Calculated properties

* hydroxylated m-HfO2(001) slab with 7.6 bridge-bonded OH per nm² of surface, Hf atom (in C8H25HfN4; bonded to 4 N, and to 2 O of the surface) of reacted Hf(NMe2)4 (turned into C8H25HfN4 (with H from the slab, on Hf and O)), adsorbed at a surface density of 0.95 × 10¹⁴ per cm²: HSE06 ΔSCF on r2SCAN+rVV10 geometries (remark: its lab check passed, but had no case like this; other products may be lower; less sure for a transition metal in a compound) core-level Hf 4f7/2 binding-energy shift (relative to the substrate's own line) -0.26 eV
* hydroxylated α-cristobalite SiO2(101) (single silanols, 4.9 OH/nm²), Hf atom (in H3HfO3; bonded to 3 O, and to 2 O of the surface) of the adsorbed product of the step O-HfCl(OH)2* + H2O → O-Hf(OH)3* + HCl (earlier: HfCl4 binds at O-H and loses Cl as HCl, then H2O replaces the grafted group's Cl with OH, releasing HCl (twice)), adsorbed at a surface density of 0.61 × 10¹⁴ per cm²: PBEsol ΔSCF on r2SCAN+rVV10 geometries (remark: not checked against measurements; the product may have lower forms; less sure for a transition metal in a compound) core-level Hf 4f7/2 binding-energy shift (relative to Hf bonded to 4 Cl in gaseous HfCl4) -1.36 eV